First-principles data

r2SCAN predicts that ZnO (P63mc) with S on 6.25% of the O sites (2.6×10²¹ cm⁻³) (periodic array of neutral dopants, at the undoped r2SCAN lattice, no spin-orbit coupling) (remark: not checked against measurements) has a number of free carriers per dopant atom in the host bands of 0.00.
LAK on r²SCAN geometries gives SnO2 (space group P42/mnm) with 3.12% of the Sn atoms replaced by Ce (8.6×10²⁰ cm⁻³) (periodically doped with neutral impurities, r2SCAN cell parameters from before doping, excluding SOC) (remark: not checked against measurements) a number of free carriers per dopant atom in the host bands of 0.00.
LAK on r²SCAN geometries gives 4H-SiC:Te (P63mc, [Te] = 1.3×10²¹ cm⁻³, 2.78% of C sites) (periodic array of neutral dopants, site beside 4 Si (hexagonal), at the undoped r2SCAN lattice, site symmetry m, no spin-orbit coupling) (remark: not checked against measurements; another form is close in energy, and other methods may prefer it; one dopant per cell can't show mixed charge states) a number of free carriers per dopant atom in the host bands of 0.00.
HSE06 on r²SCAN geometries predicts that Lu-doped InGaZnO4 (R3m, 11.1% of In sites substituted, 1.4×10²¹ cm⁻³) (layered Ga/Zn ordering, periodically repeated neutral impurities, r2SCAN lattice of the pure host crystal, spin-orbit coupling not included) (remark: not checked against measurements) has a number of free carriers per dopant atom in the host bands of 0.00, a calculated band gap of the pristine host of 2.995 eV and a calculated eigenvalue gap between occupied and empty bands of the doped system on the k-mesh used of 3.122 eV.
HSE06 on r²SCAN geometries gives Y-doped InGaZnO4 (R3m, 25% of In sites substituted, 3.1×10²¹ cm⁻³) (layered Ga/Zn ordering, periodically repeated neutral impurities, r2SCAN lattice of the pure host crystal, spin-orbit coupling not included) (remark: not checked against measurements) a number of free carriers per dopant atom in the host bands of 0.00, a calculated band gap of the pristine host of 2.996 eV and a calculated eigenvalue gap between occupied and empty bands of the doped system on the k-mesh used of 3.315 eV.
r2SCAN predicts that 4H-SiC:Te (P63mc, [Te] = 3.0×10²¹ cm⁻³, 6.25% of C sites) (charge-neutral periodic doping, hexagonal site bonded to 4 silicon atoms, cell fixed to the undoped r2SCAN lattice, dopant site symmetry 3m, no spin-orbit interaction) (remark: not checked against measurements; another form is close in energy, and other methods may prefer it; one dopant per cell can't show mixed charge states) has a number of free carriers per dopant atom in the host bands of 0.00.
LAK on r²SCAN geometries predicts that the Ia-3 phase of In2O3 with aluminum incorporated at 1.56% of its indium sites (4.8×10²⁰ dopants per cm³) (periodically repeated neutral dopants, site with 6 O neighbors and point symmetry -3, r2SCAN lattice constants of the pristine host, no SOC) (remark: not checked against measurements; another form is close in energy, and other methods may prefer it) has a number of free carriers per dopant atom in the host bands of 0.00.
TASK on r²SCAN geometries gives Be-doped InGaZnO4 (R3m, 25% of Zn sites substituted, 3.1×10²¹ cm⁻³) (layered Ga/Zn ordering, periodically repeated neutral impurities, r2SCAN lattice of the pure host crystal, spin-orbit coupling not included) (remark: not checked against measurements) a number of free carriers per dopant atom in the host bands of 0.00.
r2SCAN predicts that Ge (Fd-3m) doped with 1.56 at.% substitutional Si (6.8×10²⁰ cm⁻³) (periodically repeated neutral dopants, lattice constants fixed at the undoped r2SCAN values, no SOC, L-point conduction band edge) (remark: not checked against measurements) has a number of free carriers per dopant atom in the host bands of 0.00.
TASK on r²SCAN geometries predicts that C-doped SiGe (F-43m, 6.25% of Ge sites substituted, 1.5×10²¹ cm⁻³) (ordered alloy phase, periodic dopants in the neutral charge state, undoped r2SCAN lattice vectors, spin-orbit effects omitted) (remark: not checked against measurements) has a number of free carriers per dopant atom in the host bands of 0.00.
HSE06 on r²SCAN geometries predicts that Al-doped InAs (F-43m, 6.25% of In sites substituted, 1.1×10²¹ cm⁻³) (periodic doping, neutral charge state, lattice vectors held at pristine r2SCAN+rVV10 values, SOC off) (remark: not checked against measurements) has a number of free carriers per dopant atom in the host bands of 0.00, a calculated band gap of the pristine host of 0.377 eV and a calculated eigenvalue gap between occupied and empty bands of the doped system on the k-mesh used of 0.436 eV.
TASK on r²SCAN geometries predicts that 4H-SiC (P63mc) with Bi on 6.25% of the C sites (3.0×10²¹ cm⁻³) (periodic array of neutral dopants, site beside 4 Si (hexagonal), at the undoped r2SCAN lattice, site symmetry 3m, no spin-orbit coupling) (remark: not checked against measurements; another form is close in energy, and other methods may prefer it; one dopant per cell can't show mixed charge states) has a number of free carriers per dopant atom in the host bands of 0.00.
HSE06 on r²SCAN geometries predicts that GaAs (F-43m) with N on 6.25% of the As sites (1.4×10²¹ cm⁻³) (periodic array of neutral dopants, at the undoped r2SCAN lattice, no spin-orbit coupling) (remark: not checked against measurements) has a number of free carriers per dopant atom in the host bands of 0.00, a calculated band gap of the pristine host of 1.300 eV and a calculated eigenvalue gap between occupied and empty bands of the doped system on the k-mesh used of 0.626 eV.
HSE06 on r²SCAN geometries predicts that SiGe (F-43m) at a substitutional C doping level of 7.3×10²⁰ cm⁻³ (Si-site dopant fraction x = 3.12%) (ordered alloy phase, periodic dopants in the neutral charge state, undoped r2SCAN lattice vectors, spin-orbit effects omitted) (remark: not checked against measurements) has a number of free carriers per dopant atom in the host bands of 0.00 and a calculated band gap of the pristine host of 1.091 eV.
LAK on r²SCAN geometries gives InGaZnO4 (R3m) with Lu on 25% of the Ga sites (3.1×10²¹ cm⁻³) (crystal with Ga and Zn in separate layers, periodic array of neutral dopants, at the undoped r2SCAN lattice, no spin-orbit coupling) (remark: not checked against measurements) a number of free carriers per dopant atom in the host bands of 0.00.
TASK on r²SCAN geometries predicts that crystalline Si3Ge (P-4m2) with 7.5×10²⁰ cm⁻³ of C impurities at 2.08% Si-site occupancy (ordered alloy, periodic array of neutral dopants, site beside 4 Si, at the undoped r2SCAN lattice, site symmetry -42m, no spin-orbit coupling) (remark: not checked against measurements; another form is close in energy, and other methods may prefer it) has a number of free carriers per dopant atom in the host bands of 0.00.
LAK on r²SCAN geometries predicts that Si (Fd-3m) doped with 1.56 at.% substitutional N (7.7×10²⁰ cm⁻³) (without spin-orbit coupling, r2SCAN cell size and shape kept as before doping, periodically spaced neutral dopants, local point group 3m) (remark: not checked against measurements; another form is close in energy, and other methods may prefer it; one dopant per cell can't show mixed charge states) has a number of free carriers per dopant atom in the host bands of 0.00.
LAK on r²SCAN geometries predicts that 4H-SiC:Te (P63mc, [Te] = 1.3×10²¹ cm⁻³, 2.78% of Si sites) (dopants: neutral and periodic, site: quasi-cubic, neighbors: 4 C, lattice: undoped r2SCAN, site symmetry: m, SOC: off) (remark: not checked against measurements; another form is close in energy, and other methods may prefer it; one dopant per cell can't show mixed charge states) has a number of free carriers per dopant atom in the host bands of 0.00.
HSE06 on r²SCAN geometries gives Y-doped InAs (F-43m, 6.25% of In sites substituted, 1.1×10²¹ cm⁻³) (periodic doping, neutral charge state, lattice vectors held at pristine r2SCAN+rVV10 values, SOC off) (remark: not checked against measurements) a number of free carriers per dopant atom in the host bands of 0.00, a calculated band gap of the pristine host of 0.377 eV and a calculated eigenvalue gap between occupied and empty bands of the doped system on the k-mesh used of 0.715 eV.
LAK on r²SCAN geometries predicts that germanium (space group Fd-3m) with a substitutional carbon concentration of 1.4×10²¹ atoms/cm³ (3.12 at.%) (periodically repeated neutral dopants, lattice constants fixed at the undoped r2SCAN values, no SOC, L-point conduction band edge) (remark: not checked against measurements) has a number of free carriers per dopant atom in the host bands of 0.00.
TASK on r²SCAN geometries gives Ge (Fd-3m) with N on 0.463% of the Ge sites (2.0×10²⁰ cm⁻³) (periodic array of neutral dopants, at the undoped r2SCAN lattice, no spin-orbit coupling, conduction band edge taken at L) (remark: not checked against measurements; one dopant per cell can't show mixed charge states) a number of free carriers per dopant atom in the host bands of 0.00.
r2SCAN gives B-doped GaAs (F-43m, 6.25% of Ga sites substituted, 1.4×10²¹ cm⁻³) (periodically doped with neutral impurities, r2SCAN cell parameters from before doping, excluding SOC) (remark: not checked against measurements) a number of free carriers per dopant atom in the host bands of 0.00.
r2SCAN predicts that SnO2 (P42/mnm) with Ce on 2.08% of the Sn sites (5.7×10²⁰ cm⁻³) (periodic array of neutral dopants, at the undoped r2SCAN lattice, no spin-orbit coupling) (remark: not checked against measurements) has a number of free carriers per dopant atom in the host bands of 0.00.
LAK on r²SCAN geometries predicts that SnO2 (space group P42/mnm) with 3.12% of the Sn atoms replaced by Hf (8.6×10²⁰ cm⁻³) (periodically doped with neutral impurities, r2SCAN cell parameters from before doping, excluding SOC) (remark: not checked against measurements) has a number of free carriers per dopant atom in the host bands of 0.00.
TASK on r²SCAN geometries gives 4H-SiC (P63mc) with Ga on 1.56% of the C sites (7.6×10²⁰ cm⁻³) (periodic array of neutral dopants, site beside 4 Si (hexagonal), at the undoped r2SCAN lattice, site symmetry 3m, no spin-orbit coupling) (remark: not checked against measurements; another form is close in energy, and other methods may prefer it; one dopant per cell can't show mixed charge states) a number of free carriers per dopant atom in the host bands of 0.00.
r2SCAN predicts that 3C-SiC (F-43m) with Ge on 1.56% of the C sites (7.6×10²⁰ cm⁻³) (periodic array of neutral dopants, at the undoped r2SCAN lattice, no spin-orbit coupling) (remark: not checked against measurements) has a number of free carriers per dopant atom in the host bands of 0.00.
TASK on r²SCAN geometries predicts that C2/m β-Ga2O3 with 8.33% Ti-for-Ga substitution (3.2×10²¹ dopants per cm³) (neutral dopant in a periodic supercell, site coordinated by 6 O, undoped r2SCAN lattice parameters, without SOC) (remark: not checked against measurements; one dopant per cell can't show mixed charge states) has a number of free carriers per dopant atom in the host bands of 0.00.
TASK on r²SCAN geometries predicts that zinc-blende SiC (3C, F-43m) with 6.25% Sn substitution on the Si sublattice (3.0×10²¹ dopants/cm³) (periodically doped with neutral impurities, r2SCAN cell parameters from before doping, excluding SOC) (remark: not checked against measurements) has a number of free carriers per dopant atom in the host bands of 0.00.
HSE06 on r²SCAN geometries gives Si3Ge (P-4m2) with Sn on 3.12% of the Ge sites (3.8×10²⁰ cm⁻³) (ordered alloy, periodic array of neutral dopants, at the undoped r2SCAN lattice, no spin-orbit coupling) (remark: not checked against measurements) a number of free carriers per dopant atom in the host bands of 0.00, a calculated band gap of the pristine host of 0.905 eV and a calculated eigenvalue gap between occupied and empty bands of the doped system on the k-mesh used of 0.885 eV.
r2SCAN gives SnO2 (space group P42/mnm) with 2.08% of the Sn atoms replaced by Zr (5.7×10²⁰ cm⁻³) (periodically doped with neutral impurities, r2SCAN cell parameters from before doping, excluding SOC) (remark: not checked against measurements) a number of free carriers per dopant atom in the host bands of 0.00.
TASK on r²SCAN geometries gives 1.5×10²¹ cm⁻³ Sn-doped Si3Ge (P-4m2 host, Si-site dopant fraction 4.17%) (ordered alloy, periodic array of neutral dopants, site beside 2 Si and 2 Ge, at the undoped r2SCAN lattice, site symmetry mm2, no spin-orbit coupling) (remark: not checked against measurements; another form is close in energy, and other methods may prefer it) a number of free carriers per dopant atom in the host bands of 0.00.
r2SCAN predicts that silicon (space group Fd-3m) with a substitutional carbon concentration of 1.5×10²¹ atoms/cm³ (3.12 at.%) (periodically doped with neutral impurities, r2SCAN cell parameters from before doping, excluding SOC) (remark: not checked against measurements) has a number of free carriers per dopant atom in the host bands of 0.00.